Computed values

Q: What does PBEsol on HSE06 geometries give for Mn incorporated on the Si sublattice (MnSi) in 3C-SiC (3C polytype, charge +1, spin 1, about Td symmetry, nucleus: Si with 4 C at 1.88 to 1.89 Å, 5.34 Å from the atom with the most spin, mean of 12 alike) (remark: may be spin-contaminated; the isotropic part lacks core polarization)?
A: The ²⁹Si a_iso is -0.53 MHz and the A_dip(²⁹Si) (A∥ = A_iso + 2A_dip) is -0.10 MHz.